Simulation summary

monoclinic Zn$_{2}$MgO$_{3}$ in #8, (001) biaxial strain, ε = -1.6%
functional: rigid-ion Morse (force field)
volume per atom: 12 A^3/atom

rhombohedral Al$_{3}$ScO$_{6}$ in #146, (0001) biaxial strain, ε = -0.5%
functional: PBEsol
lattice constant a: 4.896 angstrom
unit-cell edge length c: 13.27 angstrom
calculated density: 4.013 g/cc
average nearest-neighbor distance ⟨d$_{NN}$⟩: 1.882 angstrom
shortest O–neighbor distance in the first coordination shell: 1.856 angstrom
longest center-to-vertex distance in the O coordination polyhedron: 2.198 angstrom

orthorhombic TiHfSr$_{2}$O$_{6}$ in #25, (001) biaxial strain, ε = -1.5%
functional: r2SCAN
strain energy: 7.258 meV per atom
average of the two in-plane principal stresses (tension taken as positive): -5.684 GPa

tetragonal FeLi$_{2}$Te$_{2}$ in #115, (001) biaxial strain, ε = +1%
functional: PBEsol
remark: not the ground state
N(E) within ~0.2 eV of E$_{F}$: 0.884 states/eV per atom
spin polarization ratio near the Fermi energy: -88.17 %
max. atomic spin moment m$_{s}$: 3.243 Bohr magnetons
strain energy: 0.537 meV per atom
average of the two in-plane principal stresses (tension taken as positive): 0.413 GPa